the reaction cyclo[CH2CH2CH2CH2CH2CH2]* → cyclo[CH2CH2CH2CH2CH2CH]* + H* on Ru(10-15) by harmonic transition-state theory on rev-vdW-DF2 (remark: this method missed its lab check on barriers) => log10(k$_{f}$/s⁻¹) at 200 °C 10.3, log10(k$_{f}$/s⁻¹) at 300 °C 10.7, log10(k$_{f}$/s⁻¹) at 400 °C 11.0, log10 of the reverse rate constant in s⁻¹ at 300 °C, per site at unit coverages 6.6, log10 of the probability of reaction per surface impingement from the gas at 300 °C 0.0
reaction Al(N(CH3)2)3F* → Al(N(CH3)2)2F* + N(CH3)2* on Al-terminated γ-TiAl(110) by harmonic transition-state theory on r2SCAN+rVV10//rev-vdW-DF2 (remark: the same calculation in rev-vdW-DF2 missed its lab check on barriers; the slab's lower magnetic state isn't used) => log10(k$_{f}$/s⁻¹) at 200 °C 7.6, log10(k$_{f}$/s⁻¹) at 300 °C 8.6, log10(k$_{f}$/s⁻¹) at 400 °C 9.3, log10 of the reverse rate constant in s⁻¹ at 300 °C, per site at unit coverages 1.9
reaction Ru(CH3)F4* + H* → RuF4* + CH4* on Al-terminated RuAl(100) by harmonic transition-state theory on RPBE//rev-vdW-DF2 (remark: the saddle is only one stage's, and another may be higher; a much lower path may exist; DFT didn't follow the whole path) => log10 k$_{fwd}$ (s⁻¹ per site, unit coverages) at 200 °C -3.2, log10 k$_{fwd}$ (s⁻¹ per site, unit coverages) at 300 °C -0.4, log10 k$_{fwd}$ (s⁻¹ per site, unit coverages) at 400 °C 1.5, log10 of the reverse rate constant in s⁻¹ at 300 °C, per site at unit coverages -5.9
the reaction CH3N(CH2)CH2CH(CH3)O* + O* → CH3N(CH)CH2CH(CH3)O* + OH* on Ni(111) by harmonic transition-state theory on RPBE//rev-vdW-DF2 => log10 k$_{fwd}$ (s⁻¹ per site, unit coverages) at 200 °C 1.0, log10 k$_{fwd}$ (s⁻¹ per site, unit coverages) at 300 °C 3.1, log10 k$_{fwd}$ (s⁻¹ per site, unit coverages) at 400 °C 4.7, log10 of the reverse rate constant in s⁻¹ at 300 °C, per site at unit coverages 1.7